Calculated properties

Calculations on gaseous W(OMe)3 (name: trimethoxotungsten) with binary-encounter-Bethe (BEB) theory on Hartree-Fock orbitals with an ωB97M-V threshold (remark: not checked against measurements; Hartree-Fock's electronic state may differ from DFT's) yield a peak total electron-impact ionization cross section of 18.2 Å² and an electron energy at the peak of the ionization cross section of 80 eV.
Calculations on the second transition state in the aqueous cleavage of the Si-Sn bond of SiH2(OH)-SnH3 (a cluster model of SiGeSn) by HF (3 further explicit waters, etchant at 1 mol/L, associative path; at this point: 2 H transfers) with B3LYP-D4/C-PCM yield a Si-Sn distance (bond to the leaving group) of 2.608 Å and a magnitude of the imaginary frequency of 432 cm-1.
Calculations on a single gas-phase pair of neutral B and Tc atoms (lowest-energy state found, classical scattering from the repulsive branch, as a function of c.m. collision energy) with scalar-relativistic CCSD(T) (remark: not checked against measurements) yield a momentum-transfer cross section (at 100 eV) of 2.32 Å², a momentum-transfer cross section (at 300 eV) of 1.34 Å², a momentum-transfer cross section (at 1000 eV) of 0.611 Å² and a momentum-transfer cross section (at 3000 eV) of 0.263 Å².
With binary-encounter-Bethe (BEB) theory on Hartree-Fock orbitals with an ωB97M-V threshold, we obtain for gaseous SiF(OMe)3 (name: fluorotrimethoxysilane) (remark: not checked against measurements) a total electron-impact ionization cross section at 12 eV of 0.166 Å², a total electron-impact ionization cross section at 15 eV of 1.01 Å², a total electron-impact ionization cross section at 20 eV of 3.47 Å², a total electron-impact ionization cross section at 30 eV of 8.49 Å², a total electron-impact ionization cross section at 50 eV of 13.5 Å² and a total electron-impact ionization cross section at 70 eV of 15.1 Å².